Compound; Space group; Case; Theory; Longest distance from O to its first shell of neighbours [Å]; Mean transverse strain [%]
orthorhombic YBO2Se; #36; +1.2% uniaxial deformation along [010]; HSE06; 1.388; -0.195